Calculated properties

crystal	symmetry	system	functional	compression modulus [GPa]
AlCo2Pr2	Immm	-	DFT-PBE	80
CsHg3Pt	Pm-3m	-	r²SCAN+rVV10	51
In5NaS4Se4	F-43m	-	r²SCAN+rVV10	61
MnB2O4	C2/c	-	r²SCAN+U	155
beta-NV2	P-31m	-	DFT-r2SCAN	287
NiPaSi	I4_1md	-	DFT-r2SCAN	156
Be2Re3SiW3	P-62m	-	DFT-r2SCAN	301
B4Ir5Y2	Cmmm	-	DFT-r2SCAN	210
Al11Ho3	Immm	-	DFT-PBE	76
VCoB5	P-3m1	-	DFT-r2SCAN	271
B2IrRuY	F222	-	DFT-PBE	189
Cr2O(PO4)	I41/amd	-	DFT-PBE	156
Li2CN2	I4/mmm	-	DFT-r2SCAN	53
ordered Mg0.25Hg0.75Se	I-42m	-	r²SCAN+rVV10	52
La2NiPd	Amm2	no spin	DFT-r2SCAN	65
Al2Cr15Lu2	R-3m	-	DFT-PBE	182
O7P2VZn	P2_1/c	-	r²SCAN+U	130
HfTaMoRe3	P-3m1	-	DFT-r2SCAN	275
F6LiNb	R-3	-	DFT-r2SCAN	12
B6CaNi2Sm4	R-3m	-	DFT-r2SCAN	80
BaHInPb	P3m1	-	DFT-r2SCAN	34
CuTeTl	Pnma	-	r²SCAN+rVV10	51
AlNi4Ti3	Im-3m	-	DFT-PBE	160
Ag2MgY	Fm-3m	no spin	DFT-r2SCAN	71